Computed values

Formula & Method & Remark & Refractive index at a wavelength of 1550 nm \\
\hline
a-Ge–Sb–Te–Se (44 at.% Ge, 14 at.% Sb, 31 at.% Te and 11 at.% Se) & r²SCAN with HSE06's shift & a learned potential made the glass & 4.860 \\
a-Ge–Sb–S (19 at.% Ge, 45 at.% Sb and 36 at.% S) & r²SCAN with HSE06's shift & a learned potential made the glass & 4.228 \\
amorphous Ga30Ge28Se42 & r²SCAN with HSE06's shift & a learned potential made the glass & 3.333 \\
a-Ge–As–Te (15 at.% Ge, 22 at.% As and 63 at.% Te) & r²SCAN with HSE06's shift & a learned potential made the glass & 4.369 \\